First-principles data

- indium gallium nitride In6GaN7 [R-3]: GGA-PBEsol K0 182 GPa
- Co-Ga-Al compound CoGa4Al [I4/mcm], neutral Al-on-Co antisite (Al_Co), 24-atom supercell: HISS+SOC density of states within about 0.4 eV of the Fermi energy 0.211 states/eV per atom
- calcium niobium nitride Ca3NbN3 [Cmcm], substitutional O on the N site (O_N) (6-fold site), substitution level 1/12: GAM (remark: doubtful) theoretical largest energy gap near the Fermi level 0.429 eV
- vanadium molybdenum carbide VMo2C2 [R-3m]: GGA-PBEsol average volume per atom 10.8 A^3/atom
- Zn-In compound Zn2In3 [P4/mbm], (1 0 0)-oriented surface, 7.2 Å slab: r2SCAN+SOC vacuum work function 4.23 eV
- Ca-Pd-Au-Ag compound Ca4PdAu2Ag [R-3m], neutral Ag vacancy defect (Vac_Ag), 32-site supercell, all Δμ = 0 relative to the elemental phases: r2SCAN meta-GGA formation energy 0.40 eV
- tantalum niobium vanadium carbide Ta3NbV2C6 [P3m1], neutral C vacancy defect (Va_C) (site 1 of 6), 48-site supercell, all Δμ = 0 relative to the elemental phases: r2SCAN+D3(BJ) formation energy 0.65 eV
- La-Ru-Ni-Ga compound LaRu2NiGa4 [R-3m]: r2SCAN+rVV10 (remark: doubtful: it includes the strain energy of another functional's geometry) enthalpy of formation -0.46 eV per atom
- Ba2SnTeS6 [Pmn2_1]: PBEsol+SOC hole effective mass (harmonic mean over directions) 0.857 mₑ
- V5Mn6Ge [Cmmm], (010) surface, 12.0 Å film: GGA-PBEsol (remark: doubtful) net spin moment 0.15 μ_B/atom
- magnesium titanium oxide Mg6TiO8 [Fm-3m]: SCAN+rVV10 (remark: doubtful: it includes the strain energy of another functional's geometry) enthalpy of formation -3.17 eV per atom
- SnGeO4 [I41md], (110) surface, 9.2 Å film: HSE06 hybrid DFT average nearest-neighbor distance 1.877 Å, extent of the slab's atomic coordinates along the surface normal 8.930 Å, minimum interatomic distance 1.787 Å
- zirconium molybdenum silicide Zr2MoSi6 [C222]: DFT-LDA density of states within about 0.2 eV of the Fermi energy 0.258 states/eV per atom
- Sn7SiGe8 [P1], neutral Si-on-Ge antisite (Si_Ge) (site 1 of 8), 32-atom supercell: r2SCAN meta-GGA average nearest-neighbor outward relaxation at the defect site -0.035 Å, greatest distance moved by any host atom 0.037 Å
- Cr-Al compound CrAl4 [I4/m], (1 0 1)-oriented surface, 12.1 Å slab: HSE06 hybrid DFT (remark: doubtful: it includes the strain energy of another functional's geometry) γ_surf 0.62 J m-2
- copper zinc fluoride Cu3ZnF8 [Cm], substitutional Sb on the Cu site (Sb_Cu) (site 2 of 3), substitution level 1/9: GGA-PBEsol a-axis length 13.19 Å, b 3.900 Å, c-axis lattice parameter 6.612 Å, doped-site bond distance d_avg, averaged over the 5 nearest neighbours 2.143 Å, relative change in mean atomic volume 1.537 %